Cu/o-HfO2/Cu stack in short circuit ((001)-oriented Pca2_1 film, (111)-oriented metal), single-domain slab with 8 cation planes, fcc copper strained to fit it, atomically abrupt interfaces, polarization measured from the cubic fluorite structure
functional: LDA on r²SCAN+rVV10 geometries
remark: the same calculation in HSE06 missed its lab check; the electrode is strained by up to 5.3%
hole barrier (interface that the polarization points toward): 1.77 eV